{"formula": "Fe adatom on single-layer 1T-PtSe2", "xc": "DFT (PBEsol)", "remark": "the same calculation in r2SCAN+rVV10 missed its lab check on metal adatoms", "energy change on adsorbing an isolated atom on the surface (negative if bound) [eV]": -2.828}
{"formula": "Ga adatom on single-layer 1T-ZrS2", "xc": "r²SCAN+rVV10", "remark": "this method missed its lab check on metal adatoms; may depend on the cell and k-mesh", "energy change on adsorbing an isolated atom on the surface (negative if bound) [eV]": -2.502}
{"formula": "isolated P adatom on the bare InAs(110) surface", "xc": "rev-vdW-DF2", "remark": "not checked against measurements; the adatom is metastable, as it's lower once it enters or rearranges the surface", "energy change on adsorbing an isolated atom on the surface (negative if bound) [eV]": -2.344}
{"formula": "single Fe atom adsorbed on the bare (-111) surface of monoclinic HfO2", "xc": "DFT (PBEsol)", "remark": "the same calculation in r2SCAN+rVV10 missed its lab check on metal adatoms; the adatom is metastable, as it's lower once it enters or rearranges the surface; functionals disagree on its spin", "energy change on adsorbing an isolated atom on the surface (negative if bound) [eV]": -2.876}
{"formula": "a single Bi adatom on Al(110)", "xc": "DFT (PBEsol)", "remark": "the same calculation in r2SCAN+rVV10 missed its lab check on metal adatoms", "energy change on adsorbing an isolated atom on the surface (negative if bound) [eV]": -3.752}
{"formula": "single palladium atom on the (100) face of iridium", "xc": "r²SCAN+rVV10", "remark": "this method missed its lab check on metal adatoms", "energy change on adsorbing an isolated atom on the surface (negative if bound) [eV]": -4.769}
{"formula": "single adatom of W on Mo(110) with one quarter of its top-layer sites taken by Ru", "xc": "DFT (PBEsol)", "remark": "the same calculation in r2SCAN+rVV10 missed its lab check on metal adatoms; the added element's arrangement is assumed", "energy change on adsorbing an isolated atom on the surface (negative if bound) [eV]": -7.621}
{"formula": "single chlorine atom on the (100) face of gold", "xc": "r²SCAN+rVV10", "remark": "not checked against measurements", "energy change on adsorbing an isolated atom on the surface (negative if bound) [eV]": -2.877}
{"formula": "isolated Mn adatom on Cu(100) under 1.5% biaxial tensile strain", "xc": "r²SCAN+rVV10", "remark": "this method missed its lab check on metal adatoms", "energy change on adsorbing an isolated atom on the surface (negative if bound) [eV]": -2.840}
{"formula": "isolated Mn adatom on Ti(0001) under 3% biaxial tensile strain", "xc": "r²SCAN+rVV10", "remark": "this method missed its lab check on metal adatoms; functionals disagree on its spin", "energy change on adsorbing an isolated atom on the surface (negative if bound) [eV]": -2.888}
{"formula": "isolated H adatom on the bare TiC(100) surface", "xc": "rev-vdW-DF2", "remark": "not checked against measurements", "energy change on adsorbing an isolated atom on the surface (negative if bound) [eV]": -2.884}
{"formula": "a single Sn adatom on bare NiSi(010), in the setting Pnma, whose b is the shortest axis", "xc": "r²SCAN+rVV10", "remark": "this method missed its lab check on metal adatoms; probably depends on the cell's size; the thin slab distorts; the surface is metastable, as it has a lower form", "energy change on adsorbing an isolated atom on the surface (negative if bound) [eV]": -4.389}
{"formula": "single B atom adsorbed on clean TiN(111) with Ti as the outermost layer", "xc": "r²SCAN+rVV10", "remark": "not checked against measurements; the slab's magnetism may be an artefact", "energy change on adsorbing an isolated atom on the surface (negative if bound) [eV]": -5.684}
{"formula": "a single In adatom on bare Ge(100), with buckled dimers (p(2×2))", "xc": "DFT (PBEsol)", "remark": "the same calculation in r2SCAN+rVV10 missed its lab check on metal adatoms", "energy change on adsorbing an isolated atom on the surface (negative if bound) [eV]": -2.581}
{"formula": "isolated Al adatom on the bare ZrN(100) surface", "xc": "RPBE", "remark": "the same calculation in r2SCAN+rVV10 missed its lab check on metal adatoms; the program warned about an electronic state", "energy change on adsorbing an isolated atom on the surface (negative if bound) [eV]": -2.688}
{"formula": "one Rh ad-atom on Rh(111) covered by 1.0 ML of pseudomorphic Co", "xc": "DFT (PBEsol)", "remark": "the same calculation in r2SCAN+rVV10 missed its lab check on metal adatoms; a lower site may have been missed; it's partly embedded in the top layer; the added element's arrangement is assumed", "energy change on adsorbing an isolated atom on the surface (negative if bound) [eV]": -6.013}
{"formula": "single hafnium atom on the (0001) face of osmium", "xc": "DFT (PBEsol)", "remark": "the same calculation in r2SCAN+rVV10 missed its lab check on metal adatoms", "energy change on adsorbing an isolated atom on the surface (negative if bound) [eV]": -7.971}
{"formula": "a single Pd adatom on Re(0001)", "xc": "DFT (PBEsol)", "remark": "the same calculation in r2SCAN+rVV10 missed its lab check on metal adatoms", "energy change on adsorbing an isolated atom on the surface (negative if bound) [eV]": -4.403}
{"formula": "isolated Sn adatom on the clean p(2×2) buckled-dimer Si(100) surface", "xc": "DFT (PBEsol)", "remark": "the same calculation in r2SCAN+rVV10 missed its lab check on metal adatoms", "energy change on adsorbing an isolated atom on the surface (negative if bound) [eV]": -3.552}
{"formula": "a single Al adatom on Nb(100)", "xc": "DFT (PBEsol)", "remark": "the same calculation in r2SCAN+rVV10 missed its lab check on metal adatoms", "energy change on adsorbing an isolated atom on the surface (negative if bound) [eV]": -4.541}
{"formula": "single magnesium atom on the (100) face of palladium", "xc": "RPBE", "remark": "the same calculation in r2SCAN+rVV10 missed its lab check on metal adatoms; the slab's magnetism may be an artefact", "energy change on adsorbing an isolated atom on the surface (negative if bound) [eV]": -2.632}
{"formula": "single gallium atom on the (10-10) face of ruthenium", "xc": "DFT (PBEsol)", "remark": "the same calculation in r2SCAN+rVV10 missed its lab check on metal adatoms", "energy change on adsorbing an isolated atom on the surface (negative if bound) [eV]": -4.459}
{"formula": "single adatom of Co on Ta(110) with one quarter of its top-layer sites taken by Ti", "xc": "RPBE", "remark": "the same calculation in r2SCAN+rVV10 missed its lab check on metal adatoms; functionals disagree on its spin; the added element's arrangement is assumed", "energy change on adsorbing an isolated atom on the surface (negative if bound) [eV]": -4.422}
{"formula": "single silver atom on the (211) face of tungsten", "xc": "RPBE", "remark": "the same calculation in r2SCAN+rVV10 missed its lab check on metal adatoms", "energy change on adsorbing an isolated atom on the surface (negative if bound) [eV]": -2.518}